formula; symmetry; system; method; remark; result
titanium carbosilicide (Ti3SiC2); P63/mmc; Zn interstitial migration; r²SCAN; -; "Bader charge of Zn (in the lowest state) -0.67 e; magnetic moment of Zn (in the lowest state) 0 μB; relaxation volume (in the lowest state) 11.6 Å³; shortest Zn-Si distance (in the lowest state) 2.30 Å; shortest Zn-Ti distance (in the lowest state) 2.71 Å"
ZrN; Fm-3m; added Zn atom, having taken the site of one N, which it pushed off; r²SCAN; -; "Bader charge of Zn -0.99 e; magnetic moment of Zn 0 μB; relaxation volume 22.4 Å³; shortest Zn-N distance 1.86 Å"
IrSi; Pnma; Zn migration by the interstitial mechanism, axes b < a < c; r²SCAN; -; "Bader charge of Zn (at the transition state) 0.40 e; magnetic moment of Zn (at the transition state) 0 μB; relaxation volume (at the transition state) 15.3 Å³; shortest Zn-Si distance (at the transition state) 2.32 Å; shortest Zn-Ir distance (at the transition state) 2.41 Å"
tantalum(III) nitride (TaN); P-62m; vacancy-assisted Zn migration, on the Ta sublattice, in a pair with one Ta vacancy; r²SCAN; -; "Bader charge of Zn (at the transition state) 0.83 e; magnetic moment of Zn (at the transition state) 0 μB; relaxation volume (at the transition state) 2.2 Å³; shortest Zn-N distance (at the transition state) 1.93 Å"
bare (10-10) facet of hexagonal wurtzite ZnO; -; "surface Zn atom (bonded to 2 O, and to 2 F of the adsorbate; 0.1 Å below the adsorbate-free surface's top heavy atom) beside reacted MoF6 (split into F5MoO (with O from the slab, on Zn) and F (on Zn)), adsorption density 0.75 nm⁻²"; r²SCAN on r²SCAN+rVV10 geometries; other products may be lower; "Bader charge of Zn (ground state) 1.36 e; Bader charge of Zn (with the core hole, counting its charge) 1.97 e"
clean rutile TiO2(110); -; "Zn atom (in C2H5Zn; bonded to C, and to 2 O of the surface) of the adsorbed product of the step ZnEt2 → ZnEt* + Et*, adsorption density 0.87 nm⁻²"; r²SCAN on r²SCAN+rVV10 geometries; the product may have lower forms; "Bader charge of Zn (ground state) 1.02 e; Bader charge of Zn (with the core hole, counting its charge) 1.59 e; adsorbate's gain of Bader electrons with the core hole (which overstates the charge transfer) 0.22"
divanadium nitride (V2N); P-31m; Zn_N center, lowest-energy inequivalent site; r²SCAN; -; "Bader charge of Zn -1.14 e; magnetic moment of Zn 0 μB; relaxation volume 14.5 Å³; shortest Zn-V distance 2.29 Å; shortest Zn-N distance 2.89 Å"
Ta4N3; I4/mmm; Zn migration by the interstitial mechanism, vacancy-ordered rock-salt structure; r²SCAN; -; "Bader charge of Zn (at the transition state) -0.70 e; magnetic moment of Zn (at the transition state) 0 μB; relaxation volume (at the transition state) 17.5 Å³; shortest Zn-Ta distance (at the transition state) 2.20 Å; shortest Zn-N distance (at the transition state) 2.74 Å"
trimolybdenum silicide (Mo3Si); Pm-3n; Zn interstitial migration; r²SCAN; -; "Bader charge of Zn (at the transition state) -0.43 e; magnetic moment of Zn (at the transition state) 0 μB; relaxation volume (at the transition state) 20.2 Å³; shortest Zn-Mo distance (at the transition state) 2.27 Å; shortest Zn-Si distance (at the transition state) 2.34 Å"
rhenium (Re); P63/mmc; vacancy-assisted Zn migration, on the Re sublattice, in a pair with one Re vacancy; r²SCAN; -; "Bader charge of Zn (in the lowest state) 0.09 e; magnetic moment of Zn (in the lowest state) 0 μB; relaxation volume (in the lowest state) -5.7 Å³; shortest Zn-Re distance (in the lowest state) 2.70 Å"
zinc-blende ZnSe; -; N_Se–Cl_Se complex, charge 0, atom: Zn with 1 N at 1.92 Å and 2 Se at 2.47 Å, 1.9 Å from the defect; r²SCAN; -; "Bader charge of Zn (ground state) 0.91 e; change in the Bader charge of Zn (from the perfect crystal) 0.10 e"